Simulation summary

- a-HfO2 slab with 6.7 surface OH per nm², tris(methylcyclopentadienyl)yttrium adsorbed on a full inhibitor layer of (dimethylamino)trimethylsilane (bound by SiMe3(NMe2) + H* → SiC3H9* + C2H7N; 2.5 per nm²), less one molecule per cell,, 1.19 nm² supercell: HSE06-D3(BJ)//r²SCAN+rVV10 (remark: not checked against measurements; one patch of a glass that a learned potential made) non-dissociative adsorption energy (negative if bound) -1.25 eV
- amorphous SiO2 with 4.1 OH per nm², (cyclopentadienyl)tris(dimethylamido)zirconium adsorbed on a full inhibitor layer of (dimethylamino)trimethylsilane (bound by SiMe3(NMe2) + H* → SiC3H9* + C2H7N; 2.8 per nm²), less one molecule per cell,, 1.45 nm² cell: rev-vdW-DF2//r²SCAN+rVV10 (remark: not checked against measurements; one patch of a glass that a learned potential made; the slab has a lower form) non-dissociative adsorption energy (negative if bound) -0.70 eV
- clean TiN(100), reaction SiMe2(C2H4CF3)(NMe2) → C7H15F3NSi* + H* (by C-H scission, with the H going to the surface's N; SiMe2(C2H4CF3)(NMe2) = (dimethylamino)dimethyl(3,3,3-trifluoropropyl)silane), 1.16 nm² supercell: RPBE//r²SCAN+rVV10 (remark: r2SCAN+rVV10 missed its lab check on barriers; crowded by its periodic images) E_TS − E_IS, with the adsorbed state as initial state (IS) 1.53 eV, ΔE‡ relative to the separated reactants 2.42 eV
- bare Ru(0001), reaction Ru(tmm)(CO)3 → Ru(tmm)(CO)2* + CO* (Ru(tmm)(CO)3 = tricarbonyl(trimethylenemethane)ruthenium) at a full inhibitor layer of 1-octanethiol (bound by OctSH → C8H17S* + ½ H2; 5.7 per nm²), 1.57 nm² cell: r²SCAN+rVV10 (remark: an unconfirmed saddle; the inhibitors move aside, over an unknown barrier) shorter of the two reacting Ru-C distances at the TS 2.57 Å, reacting Ru-C distance at the transition state (longer of two) 3.83 Å, transition-state Ru–Ru distance between the reacting atoms 2.71 Å
- bare W(110), reaction Hf(MeCp)2Me2 → C14H19Hf* + H* (by C-H scission; Hf(MeCp)2Me2 = dimethylbis(methylcyclopentadienyl)hafnium) at a full inhibitor layer of acetic acid (bound by AcOH → C2H3O2* + ½ H2; 7.4 per nm²), 1.48 nm² cell: rev-vdW-DF2//r²SCAN+rVV10 (remark: not checked against measurements; from a constrained structure, not a true saddle; the inhibitors move aside, over an unknown barrier) ΔE‡ relative to the separated reactants 4.70 eV, inhibitor-induced shift in transition-state energy (inhibited minus uninhibited surface, each at its best site) 6.76 eV
- clean Cu(111) surface, reaction [C7H5O2]* + HfCl4 → Cl* + [C7H5O2]HfCl3* at a full inhibitor layer of benzoic acid (bound by PhCOOH → C7H5O2* + ½ H2; 5.4 per nm²), less one molecule per cell,, 1.48 nm² supercell: r²SCAN+rVV10 length of the reacting Hf–O bond in the transition-state structure 2.11 Å, length of the reacting Hf–Cl bond in the transition-state structure 2.93 Å, length of the reacting Cl–Cu bond in the transition-state structure 3.30 Å